Computed values

Within DFT (PBEsol), anatase TiO$_{2}$ co-doped with 1 Al and 1 Ta on Ti sites per 8 formula units (most stable ordering identified (P$\bar{4}$2m), optimized at zero stress, undistorted anatase axes labeled so that a ≤ b, single-domain state at 0 K and fixed strain) (remark: the same calculation in r2SCAN+rVV10 missed its lab check) is found to have an orientationally averaged static dielectric constant of 39.5, a static dielectric tensor component ε$_{aa}$ of 47.2, a static dielectric constant along b of 47.2 and a static dielectric constant along c of 24.0.

near-interface regular oxygen atom, a-HfO$_{2}$ on a-InGa$_{3}$Zn$_{2}$O$_{8}$ (0.7 Å into the amorphous InGa3Zn2O8 from interface 2, total charge +1, reaction: O-H → H on another O, sought towards the channel's middle) was studied in HISS + transition-state theory with a kT/h prefactor (remark: one path at one site in one model; an end point may not be fully relaxed; may include a change elsewhere in the stack; the products have a lower arrangement; not checked against measurements), where its log10 k_−1 (k_−1 in s⁻¹, reverse step, ZPE-corrected) at 125 °C equals 9.4 and its log10 k_−1 (k_−1 in s⁻¹, reverse step, ZPE-corrected) at 400 °C equals 11.1.

Be at the Si position (Be$_\text{Si}$) in 3C-silicon carbide in F$\bar{4}$3m (q = -2, defect density 1×10²⁰ cm⁻³, without phonon-carrier scattering) was studied in HSE06 (partly with r2SCAN force constants) + T-matrix and Boltzmann transport (remark: the same calculation in r2SCAN missed its lab check on dopants that give free carriers; the defect's scattering is probably a little low; the change in the bonds probably reaches beyond the atoms calculated), where its loss of lattice thermal conductivity (LTC) at 300 K equals 24 % and its defect contribution to the thermal resistivity at 300 K equals 0.58 m K/kW.

MoCl$_{5}$ adsorbate on a bare α-Al$_{2}$O$_{3}$(0001) slab (molecular adsorption, coverage 0.73 nm⁻²) was studied in RPBE-D3//r2SCAN+rVV10 (remark: not checked against measurements; partly dissociated, with a bond stretched by over 18%; at best metastable, as a reacted form is lower in r2SCAN+rVV10; a bond of the surface opens), where its adsorption energy (negative if bound) equals -3.23 eV.